Calculated properties

Q: What does r2SCAN+U give for NaCaVF5 in Pmc21?
A: The total magnetic moment per atom is 0.00 Bohr magnetons per atom.

Task: estimate the DFT-r2SCAN result for LiMgAlF6 in P312.
Answer: total magnetic moment per atom 0.00 Bohr magnetons per atom

Q: What does DFT-PBE give for La2IrSi in Pmn21?
A: The total magnetic moment per atom is 0.00 Bohr magnetons per atom.

Task: estimate the DFT-r2SCAN result for monoclinic Y$_{2}$MgB$_{4}$O$_{10}$ in P2$_{1}$/c.
Answer: total magnetic moment per atom 0.00 Bohr magnetons per atom

Task: estimate the DFT-r2SCAN result for tetragonal lithium silver fluoride (LiAgF$_{4}$) in I$\bar{4}$.
Answer: total magnetic moment per atom 0.00 Bohr magnetons per atom

Task: estimate the r2SCAN+rVV10 result for triclinic Re$_{3}$Te$_{4}$Br in P$\bar{1}$.
Answer: total magnetic moment per atom 0.00 Bohr magnetons per atom

Task: estimate the DFT-r2SCAN result for orthorhombic copper oxide (Cu$_{7}$O$_{8}$) in Immm.
Answer: total magnetic moment per atom 0.09 Bohr magnetons per atom

Q: What does r2SCAN+U give for RbCoFe3O7 in P3?
A: The total magnetic moment per atom is 0.00 Bohr magnetons per atom.